## Al₂O₃(0001) (α phase, clean surface), surface Al atom (bonded to 3 O, and to C of the adsorbate; 0.4 Å above the adsorbate-free surface's top heavy atom) beside intact adsorbed CH2, θ = 0.73 nm⁻²
PBEsol ΔSCF on r2SCAN+rVV10 geometries results
XPS chemical shift of Al 2p3/2 from the substrate component: -0.22 eV

## pseudomorphic Si on Si0.75Ge0.25(001), Si atom (bonded to 1 H at 1.70 Å and 4 Si at 2.35 to 2.54 Å; bonded to the added H; 0.9 Å into the Si from the interface) at interstitial H (charge -1; 1.9 Å into the Si from the interface) in a stack
r2SCAN ΔSCF on HSE06 geometries results
remark: atoms' shifts narrowly missed their lab check; one small model of the interface; the frozen core made Si's shifts 12% too large in test molecules
Si 2p BE shift vs. the same atom without the defect: -0.43 eV

## an SnS-type monolayer of SiGeSeTe (Si and Te above, Ge and Se below), relaxed from a polar start
LDA results
remark: not checked against measurements; another form is lower than the polar one
effective charge per metal atom averaged over the polar displacement: 7.3 e

## near-interfacial V_Si center in an Al₂O₃-on-Si(001) stack, 8.6 Å into the Si from interface 2, the lower (001) face of Si against Al2O3, at a site bonded to 4 Si
HSE06 results
remark: one site in one model; a nearby site is lower; a lower state of another sort isn't counted; a broken-symmetry spin state; this method missed its lab check
effective correlation energy U (negative for negative-U behavior), charge state +1: 0.41 eV

## amorphous In-Ga oxide (In:Ga = 2:1), O atom (bonded to 4 In; 3.49 Å from the defect) at interstitial H (charge -1; as a hydroxyl; nearest metals In at 2.8 Å, In at 2.9 Å, Ga at 2.9 Å, In at 3.0 Å and In at 3.1 Å)
r2SCAN results
remark: not checked against measurements; a learned potential made the glass; metals trap two of the electrons, and in HSE06 such forms are almost never as stable as charge +1; includes a lasting rearrangement of the glass; without the cell's charged background, about 0.2 eV higher per unit of positive charge; with the core hole its sign may differ
initial-state O 1s binding energy relative to the average for oxygen in the defect-free film: 0.04 eV
O 1s binding energy shift in the initial-state approximation, relative to the same atom without the defect: 0.08 eV

## gas-phase conversion of MoBr₄ to Mo(SiCl₃)Br₃ via silylation by Si₂Cl₆ with release of SiBrCl₃
PBE0-D3(BJ)//ωB97X-D3(BJ) results
remark: not checked against measurements
transition-state enthalpy relative to the separated reactants at 298 K for the triplet pathway: 158.4 kJ/mol

## reaction Mo(PhEt)2* → Mo(PhEt)* + PhEt* on Mo(110) precovered with 4.6 NH per nm², 1.75 nm² cell, PhEt: ethylbenzene
r2SCAN+rVV10//rev-vdW-DF2 results
remark: the same calculation in rev-vdW-DF2 missed its lab check on clean surfaces' barriers; the path may rise further; only an estimate, as no saddle converged
activation barrier relative to the adsorbed reactant: 1.11 eV

## gas-phase ligand exchange PtH2(MeCp)(CH3) + AlH3 → PtH3(MeCp) + AlH2(CH3)
ωB97X-D3(BJ) results
singlet TS entropy with respect to the isolated reactants (step 2 of 2, 298 K, 1 bar): -154.1 J/(mol K)
ZPE correction to the TS enthalpy relative to the isolated reactants (singlet surface, step 2 of 2): 7.1 kJ/mol

## the aqueous cleavage of the Zr-O bond of Zr(OH)F2-OZr(OH)3 (a cluster model of ZrO2) by H3PO4, 3 further explicit waters, etchant at 1 mol/L, an alternative to the lowest path found, a path on which the metal first binds the new group
r2SCAN-D4/SMD//B3LYP-D4 results
remark: this method missed its lab check; the metal has fewer neighbors than in many solids, so may react far more easily than its film; the metal may hold too few waters; ωB97M-V's barriers on metals are below measured ones; forms with a further bridge, which can be much lower, were left out
Gibbs free energy of activation ΔG‡ at 25 °C for the greatest climb from the reactants or any previously reached minimum: 54.6 kJ/mol

## AlN(101̄0) passivated with one OH group on every outermost Al and one H atom on every outermost N, band of the antisymmetric Al-N stretch of NH bonded to three Al (9 modes per cell), A_cell = 0.9 nm²
PBEsol results
remark: not checked against measurements
infrared band strength per cell for out-of-plane polarisation: 4.3 km/mol

## Ru in P63/mmc, Mo-O pair (Mo on Ru's site and interstitial O), 96-site supercell, 1.92 Å apart, sharing no host neighbours, O beside 3 Ru
RPBE on rescaled r2SCAN geometries results
remark: not checked against measurements
pair binding energy (positive when binding is favorable): 0.467 eV

## a 5-atom Mn cluster on a free monolayer of MoS2, with one top S in 16 missing, lowest form found, unreacted with the surface
r2SCAN+rVV10 results
remark: this method missed its lab check; each separated part has a vacancy of its own; rests on an intact structure that is metastable against reacting with the surface; the flat form isn't level
cluster binding energy per atom vs. separated adatoms on the surface (positive = bound): -1.13 eV
single-atom removal energy, referenced to an isolated adatom on the surface: -1.29 eV
energy to split into supported clusters of 3 and 2 atoms: -0.93 eV

## As on Ga's site with added H near the interface of Al2O3 on cation-terminated In0.5Ga0.5As(001), within In₀.₅Ga₀.₅As at 9.3 Å from interface 2, formed by Al₂O₃ and the lower In₀.₅Ga₀.₅As(001) surface ending in a cation plane
HSE06 results
remark: one site in one model
total spin moment in charge state 0: 1 Bohr magnetons
highest Hirshfeld atomic spin density, on As, q = 0: 0.21 Bohr magnetons

## amorphous In-Ga-Zn oxide (In:Ga:Zn = 3:1:1), O atom (bonded to 2 In and 1 Zn; 3.57 Å from the defect) at an O vacancy holding two H (charge +2; as one H on metal and a hydroxyl; the missing O was bonded to 2 In and 1 Ga; nearest metals Ga at 1.7 Å, In at 2.3 Å, In at 2.9 Å, In at 3.3 Å and Zn at 3.4 Å)
LAK on r2SCAN geometries results
remark: such values missed their lab check; a learned potential made the glass; includes a lasting rearrangement of the glass
electric quadrupole coupling constant C_Q of the O-17 nucleus: 5.14 MHz

## Ni₃Al in Pm3̄m, L1_2 phase, under uniaxial tensile stress along [100]
PBEsol results
remark: not checked against measurements; approximate; only a few wavevectors were tested
critical true stress σ_c (elastic instability occurs first): 19.0 GPa
critical engineering tensile strain ε_c for the first lattice instability: 11.7 %

## a-Ga-Zn-O (cation ratio Ga:Zn = 2:1), O atom (bonded to 2 Ga and 1 Zn at 1.84 to 2.10 Å) (the lower in coupling of 2 such), pristine structure from quench run 6
LAK on r2SCAN geometries results
remark: such values missed their lab check; a learned potential made the glass
electric quadrupole coupling constant C_Q of the O-17 nucleus: 3.76 MHz